DFT results

Task: estimate the rev-vdW-DF2 result for CCCCC_ads on iridium (211).
Answer: net charge of the adsorbed species by Bader analysis -0.76 e, adsorption-induced work function change at a coverage of one adsorbate per 1.09 nm² 0.00 eV and highest unscaled harmonic adsorbate frequency ω_max 1833 1/cm

Task: estimate the rev-vdW-DF2 result for Mo(HBr)(NH2) adsorbed on the Mo/N-terminated (001) surface of β-Mo2N.
Answer: net charge of the adsorbed species by Bader analysis -0.19 e, adsorption-induced work function change at a coverage of one adsorbate per 1.08 nm² -0.63 eV and highest unscaled harmonic adsorbate frequency ω_max 3401 1/cm

Task: estimate the r²SCAN+rVV10 result for InMe3 adsorbed on fluorinated bixbyite In2O3(111), with 3.4 bridging F per nm² (coverage 0.56 per nm², intact) (remark: partly dissociated, with a bond stretched by over 18%; at best metastable, as a reacted form is lower in r2SCAN+rVV10; a bond of the surface opens).
Answer: net charge of the adsorbed species by Bader partitioning 0.35 e and ΔE_vac on adsorption -0.86 eV

Q: What does rev-vdW-DF2 give for CHCNCH_ads on ruthenium (10-11)?
A: The net charge of the adsorbed species by Bader analysis is -0.95 e, the adsorption-induced work function change at a coverage of one adsorbate per 0.93 nm² is -0.11 eV and the highest unscaled harmonic adsorbate frequency ω_max is 2978 1/cm.

Task: estimate the r²SCAN+rVV10 result for MeSH adsorbed on fluorinated monoclinic HfO2(-111), with 18.3 F per nm² (coverage 0.76 per nm², intact) (remark: the surface is metastable, as it has a lower form; a bond of the surface opens).
Answer: net charge of the adsorbed species by Bader partitioning 0.15 e and ΔE_vac on adsorption -0.50 eV

Task: estimate the rev-vdW-DF2 result for Al(iPr-amd) adsorbed on Cu(111) (iPr-amd: N,N'-diisopropylacetamidinate).
Answer: net charge of the adsorbed species by Bader analysis 0.94 e, adsorption-induced work function change at a coverage of one adsorbate per 1.41 nm² -1.46 eV and highest unscaled harmonic adsorbate frequency ω_max 3064 1/cm

Q: What does rev-vdW-DF2 give for CH3CC adsorbed on Co/Si-terminated CoSi(100)?
A: The net charge of the adsorbed species by Bader analysis is -0.92 e, the adsorption-induced work function change at a coverage of one adsorbate per 1.17 nm² is -0.34 eV and the highest unscaled harmonic adsorbate frequency ω_max is 3005 1/cm.

Q: What does rev-vdW-DF2 give for Ti(HCl)(NH2)CpCl adsorbed on N/Ti-terminated TiN(100) (remark: close to its periodic image, so may depend on the cell's size; some starts fell apart, so it may be short-lived)?
A: The net charge of the adsorbed species by Bader analysis is -0.55 e, the adsorption-induced work function change at a coverage of one adsorbate per 1.07 nm² is 0.16 eV and the highest unscaled harmonic adsorbate frequency ω_max is 3421 1/cm.